Within r²SCAN+D3(BJ), ZnC2S4 (P21/c) (-1.5% uniaxial strain along [001]) is found to have a longest distance from S to its first shell of neighbours of 1.686 Å and a mean transverse strain of 0.360 %.
Within GGA-PBEsol, Hg3K2Ge2S8 (C2) (+1.5% strain applied along the [100] axis) is found to have a longest distance from S to its first shell of neighbours of 2.437 Å and a mean transverse strain of -0.566 %.
Within GGA-PBE, SnGeSTe (Cm) (-2% strain applied along the [010] axis) is found to have a longest distance from S to its first shell of neighbours of 2.731 Å and a mean transverse strain of 0.663 %.
Within PBE+D3(BJ), HfZrSn2S8 (Pm) (-1% biaxial strain in the (001) plane) is found to have a longest distance from S to its first shell of neighbours of 2.650 Å and a strain normal to the (001) plane of 0.839 %.
BaZnOS (barium zinc oxysulfide) (Cmcm) ((100) in-plane biaxial strain of +2.4%) was studied in GGA-PBEsol, where its longest distance from S to its first shell of neighbours equals 2.306 Å and its strain normal to the (100) plane equals -1.338 %.
Cr2TiS4 (C2/m) (-2% uniaxial strain along [001]) was studied in GGA-PBEsol, where its longest distance from S to its first shell of neighbours equals 2.453 Å and its mean transverse strain equals 0.531 %.
demicheleite-(Cl) (BiSCl) (Pnma) (+1.5% uniaxial strain along [001]) was studied in PBE+D3(BJ), where its longest distance from S to its first shell of neighbours equals 2.715 Å and its mean transverse strain equals -0.512 %.
Within PBE+D3(BJ), WTa3S8 (Imm2) is found to have a longest distance from S to its first shell of neighbours of 2.466 Å.
Zr2O3S (Pmm2) ((001) in-plane biaxial strain of -2%) was studied in GGA-PBE, where its longest distance from S to its first shell of neighbours equals 2.777 Å and its strain normal to the (001) plane equals 2.755 %.
Within rev-vdW-DF2, orthorhombic GeS (Pnma) is found to have a longest distance from S to its first shell of neighbours of 2.455 Å.
Within GGA-PBEsol, HfSnS4 (Cmmm) (-1.5% biaxial strain in the (001) plane) is found to have a longest distance from S to its first shell of neighbours of 2.600 Å and a strain normal to the (001) plane of 1.330 %.
Within GGA-PBE, AgInSeS (I212121) is found to have a longest distance from S to its first shell of neighbours of 2.561 Å.
Within GGA-PBEsol, Sn2Hf2SeS7 (P1) ((001) in-plane biaxial strain of +0.5%) is found to have a longest distance from S to its first shell of neighbours of 2.852 Å and a strain normal to the (001) plane of -0.415 %.
MnPS3 (C2/m) (+2.25% uniaxial strain along [010]) was studied in r²SCAN+rVV10, where its longest distance from S to its first shell of neighbours equals 2.031 Å and its mean transverse strain equals -0.463 %.
ZrCuLiS3 (Cmcm) ((001) in-plane biaxial strain of +2.25%) was studied in GGA-PBE, where its longest distance from S to its first shell of neighbours equals 2.338 Å and its strain normal to the (001) plane equals -0.603 %.
Within GGA-PBE, Pb2Sn4S3Se3 (Pm) (-0.5% uniaxial strain along [001]) is found to have a longest distance from S to its first shell of neighbours of 3.179 Å.
Within GGA-PBEsol, La4O3S3 (P2/m) (at 4.5 gigapascals) is found to have a longest distance from S to its first shell of neighbours of 2.967 Å and a change in volume of -5.418 %.
Mo4SSe6Te (Pm) (+4.5% strain applied along the [010] axis) was studied in PBE+D3(BJ), where its longest distance from S to its first shell of neighbours equals 2.437 Å and its mean transverse strain equals -0.897 %.
orthorhombic PdS2 (Pbca) (-0.5% biaxial strain in the (001) plane) was studied in rev-vdW-DF2, where its longest distance from S to its first shell of neighbours equals 2.344 Å and its strain normal to the (001) plane equals 1.242 %.
Within GGA-PBEsol, monoclinic Cu2GeS3 (Cc) (+1% biaxial strain in the (001) plane) is found to have a longest distance from S to its first shell of neighbours of 2.351 Å and a strain normal to the (001) plane of -0.704 %.
W3TaS8 (Pmm2) (at 2 gigapascals) was studied in r²SCAN+D3(BJ), where its longest distance from S to its first shell of neighbours equals 2.441 Å and its change in volume equals -3.474 %.
FeZnSSe (Cm) (+2.4% biaxial strain in the (001) plane) was studied in GGA-PBE, where its longest distance from S to its first shell of neighbours equals 2.388 Å and its strain normal to the (001) plane equals -1.591 %.
Within rev-vdW-DF2, Ge4SSe3 (Pm) (-1% uniaxial strain along [010]) is found to have a longest distance from S to its first shell of neighbours of 2.496 Å and a mean transverse strain of 0.477 %.
Within GGA-PBE, Ta3S2 (Aem2) ((100) in-plane biaxial strain of +1.5%) is found to have a longest distance from S to its first shell of neighbours of 2.545 Å and a strain normal to the (100) plane of -0.720 %.
Within PBE+D3(BJ), TaMo3S8 (Imm2) (-1% uniaxial strain along [001]) is found to have a longest distance from S to its first shell of neighbours of 2.434 Å and a mean transverse strain of 0.182 %.
Within r2SCAN meta-GGA, orthorhombic disilver sulfate (Fddd) ((100) in-plane biaxial strain of -3%) is found to have a longest distance from S to its first shell of neighbours of 1.482 Å and a strain normal to the (100) plane of 5.399 %.
HgMg5STe2Se3 (Cm) ((100) in-plane biaxial strain of -1.2%) was studied in GGA-PBEsol, where its longest distance from S to its first shell of neighbours equals 2.496 Å and its strain normal to the (100) plane equals 1.424 %.
Within r2SCAN meta-GGA, GaAgSeS (I212121) ((001) in-plane biaxial strain of -2%) is found to have a longest distance from S to its first shell of neighbours of 2.516 Å and a strain normal to the (001) plane of 2.904 %.
LiNa5S6 (Amm2) ((010) in-plane biaxial strain of +2.4%) was studied in GGA-PBEsol, where its longest distance from S to its first shell of neighbours equals 2.166 Å and its strain normal to the (010) plane equals -1.480 %.
Within PBE+D3(BJ), Pt2SSe3 (Cm) (+0.8% biaxial strain in the (100) plane) is found to have a longest distance from S to its first shell of neighbours of 2.443 Å and a strain normal to the (100) plane of -1.119 %.
PtZrS4 (P2/m) (+2.4% strain applied along the [010] axis) was studied in PBE+D3(BJ), where its longest distance from S to its first shell of neighbours equals 2.567 Å and its mean transverse strain equals -0.767 %.
Within PBE+D3(BJ), W3NbS2Se6 (Cm) ((001) in-plane biaxial strain of +1.6%) is found to have a longest distance from S to its first shell of neighbours of 2.452 Å and a strain normal to the (001) plane of -0.626 %.